DFT results

Compound, Space group, Case, Method, Remark, Result, observed
KAu3S2, "C2/m, no. 12", -, revPBE+D3(BJ), -, "theoretical direct gap Eg,dir 1.349 eV", -
Ni3Al4, "C2/m, no. 12", -, GGA-PBE, -, cell volume per atom 14 Å³/atom, -
Pb2AlNbO6, "P4/mmm, no. 123", (001) plane strained biaxially by +1.5%, LDA, -, mh* (harmonic average over directions) 0.396 m_0; ⟨σ∥⟩ (tension positive) 5.439 GPa, -
anti-CdCl2-type Cs2O, "R-3m, no. 166", "(0001) plane strained biaxially by -2.25%, remaining dimensions unchanged", revPBE+D3(BJ), -, mh* (harmonic average over directions) 2.071 m_0; strain-induced change in total energy 4.163 meV per atom; ⟨σ∥⟩ (tension positive) -0.937 GPa, -
Pb2SnNbO6, P4/mmm, -, GGA-PBE, -, ΔHf -1.6 eV atom⁻¹, -
Ti2TaW3, P3m1, "+1.6% biaxial strain in the (0001) plane, other dimensions held", EAM (force field), -, strain-induced change in total energy 11.56 meV per atom; ⟨σ∥⟩ (tension positive) 6.679 GPa, -
MgCuP, "P-62m, no. 189", -, PET-OMat-S (machine-learned potential), -, Hill shear modulus 48.33 GPa; Hill Young's modulus EH 124.0 GPa; single-crystal elastic constant C11 170.9 GPa; single-crystal elastic constant C12 58.68 GPa; single-crystal elastic constant C13 55.78 GPa; single-crystal elastic constant C33 172.2 GPa, -
MoFeB2, "Pmc21, no. 26", (100) plane strained biaxially by +2%, GGA-PBEsol, -, theoretical energy gap 0.0 eV, -
α-quartz SiO2, "P3121, no. 152", (0001) plane strained biaxially by -1.5%, HSE, -, theoretical energy gap 7.5 eV, "unstrained SiO2 (hexagonal, P3121): band gap = 8.9 eV (direct)"
rhombohedral AgBiSe2, "R-3m, no. 166", -, GGA-PBE, doubtful: the gap is so narrow that the bands may be crossed or inverted, "theoretical direct gap Eg,dir 0.789 eV", -
GaAl2N2P, "P21, no. 4", +1% uniaxial deformation along [100], PBEsol+D3, -, theoretical energy gap 2.5 eV, -
MoTeSe, -, 2D form, rev-vdW-DF2, -, VBM depth below vacuum 5.1 eV, -
PdC, Fm-3m, -, GGA-PBE, -, density of states within about 0.2 eV of the Fermi energy 0.579 states/eV per atom; avg. Fermi velocity vF 5.855 10⁵ m/s, -
SnGeS3Se, "P1, no. 1", -, rSCAN, -, ΔHf -0.4 eV atom⁻¹, -
Ba2Si3C, R32, -, LDA, doubtful: it includes the strain energy of another functional's geometry, ΔHf 0.0 eV atom⁻¹, -
Hg2SSe, "P63mc, no. 186", -, Stillinger-Weber (force field), -, cell volume per atom 27 Å³/atom, -